Simulation summary

## Sc<sub>6</sub>AlSn (P4/mmm, No. 123), Sb<sub>Sn</sub>, 1 of 4 replaced
HSE12s results
D(E) averaged from about 0.4 eV below to about 0.4 eV above E<sub>F</sub>: 1.275 states/eV per atom

## Ag<sub>3</sub>AsS<sub>4</sub> (Pmn2<sub>1</sub>, No. 31)
r²SCAN results
reciprocal of the direction-averaged inverse hole effective mass: 0.631 m₀
median energy of optical excitations: 4.630 eV

## KMnCl<sub>3</sub> (P2<sub>1</sub>/m, No. 11), Mn<sub>i</sub> (q = 0), 30 atoms/cell
HSE results
remark: not the ground state
computed widest gap in the density of states around E<sub>F</sub>: 1.759 eV
computed electronic gap between occupied and empty levels: 1.200 eV
net magnetic moment of the simulation cell (spin only): 33 μ_B
maximum spin magnetic moment on a single atom: 4.512 μ_B

## Os<sub>2</sub>AlInO<sub>8</sub> (P-1, No. 2)
r²SCAN results
net magnetization: 0.15 μB per atom

## SnPtSe4 (P-3m1), Sb substituting for Sn, 1 in 4
optB88-vdW results
D(E) averaged from about 0.4 eV below to about 0.4 eV above E<sub>F</sub>: 0.258 states/eV per atom

## TiTaNbIr (F-43m, No. 216)
LDA results
D(E) averaged from about 0.4 eV below to about 0.4 eV above E<sub>F</sub>: 0.789 states/eV per atom

## Cu3Au-type MnNi<sub>3</sub>, Nb<sub>Ni</sub>, 1 of 24 replaced
r²SCAN results
remark: doubtful
net magnetic moment of the simulation cell (spin only): 42.94 μ_B

## IrBi3O7 (Cmcm), Cl_O (site 2 of 4), 1/28 substitution
LDA results
D(E) averaged from about 0.4 eV below to about 0.4 eV above E<sub>F</sub>: 0.346 states/eV per atom

## SrAu3Sn2 (C2/m), (001) surface, 13.2 Å film
HSE results
computed E<sub>g</sub>: 0.00 eV

## Mo<sub>2</sub>NbVSe<sub>8</sub> (Pmm2, No. 25)
MACE-MPA-0 (machine-learned potential) results
remark: doubtful: it includes the strain energy of another functional's geometry
excess enthalpy over a mechanical mixture of Pmma MoVSe<sub>4</sub> and Pmma MoNbSe<sub>4</sub>: 0.237 meV per atom

## MgAlInTe<sub>4</sub> (Ama2, No. 40)
sX-LDA results
remark: doubtful: it includes the strain energy of another functional's geometry
excess enthalpy over a mechanical mixture of Ama2 MgAl<sub>2</sub>Te<sub>4</sub> and Ama2 MgIn<sub>2</sub>Te<sub>4</sub>: 4.223 meV per atom

## MgScPt<sub>4</sub>Si<sub>2</sub> (Amm2, No. 38), Au<sub>Pt</sub> (site 2 of 2), 1 of 12 replaced
MS0 results
D(E) averaged from about 0.4 eV below to about 0.4 eV above E<sub>F</sub>: 0.271 states/eV per atom